Formula & Space group & Case & Theory & Remark & Result \\
\hline
hexagonal GaN & - & pair made of germanium at the gallium position and lithium at the gallium position, charge 0, spin 1/2, about Cs symmetry, nucleus: Ge with 4 N at 1.83 to 1.89 Å, part of the defect, 5.12 Å from the atom with the most spin & PBEsol on HSE06 geometries & - & quadrupole coupling eQVzz/h of ⁷³Ge 20.9 MHz; net spin on the atom (in its Voronoi cell) 0.001 electrons \\
w-AlN & - & iridium at the aluminum position, charge +1, spin 1/2, about C1 symmetry, nucleus: Al with 4 N at 1.87 to 1.88 Å, 3.25 Å from the atom with the most spin & DD-PBE0 on HSE06 geometries & the isotropic part lacks core polarization & isotropic ²⁷Al hyperfine coupling a 18.3 MHz; axial ²⁷Al hyperfine coupling b (A∥ = a + 2b) 2.09 MHz \\
a-InGaO (In:Ga = 1:2) & - & 12 non-hydroxyl O atoms (those within 4 Å of the defect) at interstitial H (charge -1; as a hydroxyl; nearest metals Ga at 2.4 Å, In at 2.8 Å, Ga at 2.9 Å, Ga at 3.1 Å and Ga at 3.4 Å) & r²SCAN & not checked against measurements; a learned potential made the glass; metals trap two of the electrons, and in HSE06 such forms are almost never as stable as charge +1; without the cell's charged background, about 0.2 eV higher per unit of positive charge & mean initial-state O 1s binding-energy shift (relative to the same atoms without the defect) 0.04 eV \\
bare In$_{0.5}$Ga$_{0.5}$As(110) slab & - & etch step CHF3(g) → CHF2 (on 1 As) + F (on 1 Ga) (CHF3 breaking its C-F bond), simulation cell of 1.46 nm² & r²SCAN+rVV10 & not checked against measurements; the alloy is an ordered stand-in & adsorption energy before reaction (negative if bound) -0.31 eV; reaction energy (from the separated reactants to the product) -0.72 eV \\
gaseous Ga(vinyl)2 & - & name: divinylgallium & G0W0@ωB97X-D3(BJ)//ωB97X-D3(BJ) & not checked against measurements & binding energy of occupied level 7 (counted from the highest, with levels of like energy grouped) 12.8 eV; binding energy of occupied level 8 (counted from the highest, with levels of like energy grouped) 13.8 eV; binding energy of occupied level 9 (counted from the highest, with levels of like energy grouped) 14.5 eV; binding energy of occupied level 10 (counted from the highest, with levels of like energy grouped) 15.7 eV; binding energy of occupied level 11 (counted from the highest, with levels of like energy grouped) 18.6 eV; binding energy of occupied level 12 (counted from the highest, with levels of like energy grouped) 18.9 eV \\
dissociation of adsorbed CF$_2$O into adsorbed CFO and F on Ir(100) & - & - & harmonic transition-state theory on RPBE//rev-vdW-DF2 & - & log10 of the backward rate constant in s⁻¹ (300 °C, per site at unit coverages) 3.8; log10 of the reaction probability per collision from the gas (300 °C) -6.9 \\
tetragonal SrTiO3 & I4/mcm & Mg on Ti's site next to a vacancy of O, charge +1, spin 1/2, on the O site with 4 Sr and 2 Ti at a mean 2.49 Å, about C1 symmetry, nucleus: Ti with 5 O at 1.76 to 1.95 Å, 1.94 Å from the atom with the most spin & r²SCAN on HSE06 geometries & this charge is never the stable one; some of the distortion may be the host's own & quadrupole coupling eQVzz/h of ⁴⁷Ti 44.8 MHz; net spin on the atom (in its Voronoi cell) -0.035 electrons \\
SiH$_3$CH$_3$(ads) → CH$_3$(ads) + SiH$_3$(ads) on W(110) & - & - & harmonic transition-state theory on RPBE//rev-vdW-DF2 & it probably has a faster way to split & log10 of the forward rate constant in s⁻¹ (200 °C) -0.1; log10 of the forward rate constant in s⁻¹ (300 °C) 2.2; log10 of the forward rate constant in s⁻¹ (400 °C) 3.7; log10 of the backward rate constant in s⁻¹ (300 °C, per site at unit coverages) 4.8; log10 of the reaction probability per collision from the gas (300 °C) 0.0 \\
Si$_4$O$_5$N$_2$ in the amorphous state & - & reaction Si-N + HCl → Si-Cl + H-N of one molecule with one Si-N bond, one representative 1.71 Å bond, attacked Si coordinated by 1 O and 3 N, leaving N by 3 Si at 113° and 119° to that bond & r²SCAN+rVV10 & this method missed its lab check on reaction energies; a learned potential made the glass; the attacked bond doesn't fully break & free energy of reaction (each gas at 1 bar, 25 °C) 1.74 eV; free energy of reaction (each gas at 1 bar, 400 °C) 2.34 eV; free energy of reaction (each gas at 1 bar, 900 °C) 3.12 eV \\
zero-bias junction of w-Al$_{0.67}$Sc$_{0.33}$N(0001) with Ti-terminated TiN(111) on both sides & - & 8 ML (cation planes), minority cation in zigzag chains, rocksalt TiN strained in-plane to the film, sharp interfaces, single domain, interfacial metal layer of the top electrode replaced by Pt, P pointing toward the top interface & LDA on r²SCAN+rVV10 geometries & not checked against measurements; the electrode is strained by up to 5.6%; an electrode reconstructed & shift of the top interface's electron barrier from the unmodified interface's 0.49 eV \\
theta-Al2O3 & C2/m & Zn migration by the vacancy mechanism, path: the lowest for long-range travel along one line, on Al's site, paired with a vacancy of Al, charge -4 & HSE & the pair may not be bound; not checked against measurements & migration barrier 2.34 eV \\
4H-SiC(11$\bar{2}$0):H surface & - & neutral P atom on C's site, in-plane supercell area of 1.07 nm² & HSE06-D3(BJ)//r²SCAN+rVV10 & r2SCAN+rVV10 missed its lab check & segregation energy from the fifth atomic layer to the top atomic layer (negative if favourable) -0.90 eV; segregation energy from the fifth atomic layer to the second atomic layer (negative if favourable) -0.23 eV; segregation energy from the fifth atomic layer to the third atomic layer (negative if favourable) -0.05 eV; segregation energy from the fifth atomic layer to the fourth atomic layer (negative if favourable) -0.03 eV; segregation energy from the fifth atomic layer to the top atomic layer, with that site's H gone to the gas as ½ H2 (negative if favourable) -2.49 eV \\
NiSi & Pnma, No. 62 & rhodium diffusing by the vacancy mechanism, starting pair Rh_Si–V_Si, lowest pair with Rh at Ni's site, cell axes with b < a < c & RPBE on r²SCAN geometries & the same calculation in r2SCAN missed its lab check; may not be converged with the cell's size; an upper bound & activation energy of diffusion at a fixed vacancy concentration 0.71 eV \\
La-doped HfO2/SiO2 on Si(001) & - & Si atom (bonded to 1 P at 2.33 Å and 3 Si at 2.35 to 2.37 Å; bonded to the added P; 1.8 Å into the Si from the Si/SiO2 interface at the channel's lower face) at a Si dangling bond (backed by two Si and one O) with P in place of the Si (charge 0; 0.3 Å into the Si from the Si/SiO2 interface at the channel's lower face) in a stack & HSE06 ΔSCF & atoms' shifts narrowly missed their lab check; one small model of the interface; the frozen core made Si's shifts 12% too large in test molecules & core-level Si 2p binding-energy shift (relative to the same atom without the defect) 0.27 eV \\
Sc(OH)$_2$(H$_2$O)–OSc(OH)$_2$(H$_2$O) molecule in water & - & bond at the dash intact, prior to any attack & ωB97M-V/SMD//B3LYP-D4 & - & Sc-O Wiberg bond order (bond to the leaving group) 0.47; intrinsic atomic orbital charge on the central Sc 1.46 e; intrinsic atomic orbital charge on the leaving O -0.84 e; HOMO energy -10.714 eV; LUMO energy (may be a diffuse state) 0.479 eV \\
the gas-phase ligand exchange ScCp3 + AlCl3 → ScCp2Cl + AlCpCl2 & - & - & r²SCAN-D4//ωB97X-D3(BJ) & not checked against measurements & reaction enthalpy at 298 K -45.5 kJ/mol \\
a-InGaZnO (In:Ga:Zn = 1:4:1) & - & O atom (neighbours Ga at 1.86 Å (which has 5 O), Ga at 1.86 Å (3 O); 3.15 Å from the defect) at an O vacancy (charge 0; the missing O was bonded to 3 Ga; nearest metals Ga at 1.5 Å, Ga at 1.7 Å, Ga at 2.5 Å, Ga at 3.3 Å and Ga at 3.5 Å), convolved with a 1 eV broadening function, energies calibrated on the observed peak of ZnO & r²SCAN with half a core hole & not checked against measurements; a learned potential made the glass & peak cross-section of the O K-edge absorption (1st of 4 peaks) 1.21 Mb; peak cross-section of the O K-edge absorption (2nd of 4 peaks) 0.98 Mb; peak cross-section of the O K-edge absorption (3rd of 4 peaks) 0.53 Mb; peak cross-section of the O K-edge absorption (4th of 4 peaks) 0.48 Mb \\
(2×2) N-adatom reconstruction of InN(0001) (otherwise H-covered) & - & reaction C2H5* → C2H5(g) (desorption of a radical) at a surface N adatom, H* on an In next to the site, 1.30 nm² cell & r²SCAN+rVV10 & - & length of the N-C bond before it breaks 1.46 Å \\
a-InZnO (In:Zn = 2:1) & - & In atom (with a share of the trapped electrons; neighbours O at 2.04, 2.19 and 2.51 Å; nearest metal In at 2.88 Å; 2.97 Å from the defect) at an O vacancy holding one H (charge -1; as H on metal; the missing O was bonded to 3 In; nearest metals In at 1.8 Å, In at 2.0 Å, In at 3.0 Å, In at 3.5 Å and Zn at 3.5 Å) & HSE06 ΔSCF on r²SCAN geometries & not checked against measurements; a learned potential made the glass; it may ionize in a larger cell; metals trap two of the electrons, and in HSE06 such forms are almost never as stable as charge +1; includes a lasting rearrangement of the glass; without the cell's charged background, about 0.2 eV higher per unit of positive charge & core-level In 3d binding-energy shift (relative to its element's mean in the defect-free film) -0.55 eV \\
B-Nb2O5 & C2/c & interstitial F, in the growth that favours it most, with chemical potentials relative to the elements of -2.84 eV for F & r²SCAN with HSE06 band edges & a lower state may be missing; the guest may have taken a host atom's site; not checked against measurements & formation energy with Fermi level at valence band top (charge +4) -3.57 eV; formation energy with Fermi level at valence band top (charge +3) -2.41 eV; formation energy with Fermi level at valence band top (charge +2) -1.25 eV; formation energy with Fermi level at valence band top (charge +1) 0.70 eV; formation energy with Fermi level in mid gap 2.73 eV \\
HfSiO$_4$ & I4$_1$/amd, No. 141 & pair made of fluorine at the oxygen position and nitrogen at the oxygen position, charge -1, spin 1/2, about Cs symmetry, nucleus: O with 1 Si at 1.65 Å and 2 Hf at 2.08 to 2.25 Å, 1.65 Å from the atom with the most spin, mean of 2 alike & r²SCAN on HSE06 geometries & this charge is never the stable one; in a test radical the isotropic part was over 25% off the all-electron value & isotropic ¹⁷O hyperfine coupling a -35.5 MHz; axial ¹⁷O hyperfine coupling b (A∥ = a + 2b) -6.98 MHz \\
a-InGaO (In:Ga = 2:1) & - & In atom (bonded to 5 O; 3.48 Å from the defect) at an O vacancy holding one H (charge -1; as H on metal; the missing O was bonded to 2 In and 1 Ga; nearest metals In at 1.6 Å, Ga at 1.8 Å, In at 2.2 Å, In at 3.5 Å and In at 3.5 Å) & HSE06 on r²SCAN geometries & such values missed their lab check, which had only other elements; a learned potential made the glass; it may ionize in a larger cell; metals trap two of the electrons, and in HSE06 such forms are almost never as stable as charge +1 & quadrupole coupling C_Q of ¹¹⁵In -248 MHz \\
argutite (GeO$_2$) & - & aluminum at the germanium position, net spin moment: 1 μB for charge 0, 0 μB for charge -1 & HSE & such barriers missed their lab check, and real ones can be far lower & classical capture barrier from the configuration-coordinate curves (electron capture at charge 0) 0.86 eV \\
baddeleyite-type HfO$_2$ & - & pair made of barium at the hafnium position and fluorine at the oxygen position, O site in a shell of 3 Hf, mean radius 2.08 Å, charge states +2 and +1 with net moments of 1 μB and 0 μB respectively & HSE & such energies were too low in their lab check & vertical emission energy if radiative (electron capture at charge +2) 3.67 eV \\
reaction HCOOH* → HCO* + OH* on Ru(0001) precovered with 1.3 dmbd per nm² & - & 1.59 nm² cell, dmbd: 2,3-dimethylbutadiene & rev-vdW-DF2 & this method missed its lab check on clean surfaces' barriers; the clean surface's cell may differ in width & energy of the transition state less that on the clean surface, both relative to the gas -0.05 eV \\
gaseous Ni(N(CH3)2)(acac) & - & acac: acetylacetonate & ωB97M-V//ωB97X-D3(BJ) & - & ground-state spin multiplicity 3 \\
monoclinic (P21/c) Hf0.5Zr0.5O2 with Y on 6.25% of the cation sites and P on 6.25% of the cation sites & - & stress-free, one quasi-random Hf14Zr14Y2P2O64 cell & GGA-PBEsol & not checked against measurements & mean optical permittivity 4.90 \\
4H-SiC & - & pair made of nitrogen at the carbon position and nitrogen at an interstitial site, C site with quasi-cubic stacking, spin magnetic moments of 1 μB in the +1 charge state and 0 μB in the 0 charge state, with the 0 state in a metastable atomic configuration & r²SCAN & it has rearranged away from the named sites; the carrier changes its orbital on the way; from an extrapolated curve; such barriers missed their lab check, and real ones can be far lower & classical capture barrier from the configuration-coordinate curves (hole capture at charge 0) 0.00 eV \\
the reaction Cu(hfac)(vtms)* → Cu(vtms)* + hfac* on Al-terminated θ-CuAl2(001) precovered with 5.5 C2H5 per nm² & - & 1.83 nm² cell, hfac: hexafluoroacetylacetonate, vtms: vinyltrimethylsilane, SiC5H12 & harmonic transition-state theory on rev-vdW-DF2 & this method missed its lab check on clean surfaces' barriers; the surface itself rearranges; the layer rearranges into a higher form than its reference, and a lower one may exist; any barrier to entering the layer is left out; no saddle was found on the path; may be too fast, as any rise to the separated fragments isn't counted & log10 of the reaction probability per collision from the gas (300 °C, if the layer doesn't block it) -10.1 \\
Si₂Ge≡Ge• centre near the SiO$_2$/relaxed Si$_{0.5}$Ge$_{0.5}$(001) interface & - & 0.5 Å into the Si0.5Ge0.5 from interface 2, total charge 0, reaction: Ge-H + H2O → Ge-OH + H2 & r²SCAN+rVV10 + transition-state theory with a kT/h prefactor & one path at one site in one model; not checked against measurements & log10 of the zero-point-corrected forward rate per second (at 125 °C) -12.9; log10 of the zero-point-corrected forward rate per second (at 400 °C) -2.1 \\
zinc-blende CdTe & F$\bar{4}$3m, No. 216 & titanium at the cadmium position, net spin moment: 1 μB for charge +1, 2 μB for charge 0 & DD-r²SCAN & such values missed their lab check & emission width at 0 K (electron capture at charge +1) 0.15 eV; emission width at 0 K (hole capture at charge 0) 0.15 eV \\
first activated complex formed as HF breaks the Si–N bond of Si(OH)$_3$–NH$_2$ (a cluster mimicking silicon nitride) in aqueous medium & - & 1 further explicit water, etchant at 1 mol/L, associative path; at this point: Si-F forms & B3LYP-D4/C-PCM & - & Si-N distance (bond to the leaving group) 1.829 Å; magnitude of the imaginary frequency 104 cm-1; Si-F distance (forming bond) 2.762 Å; angle between the forming bond and the bond to the leaving group 166 degrees \\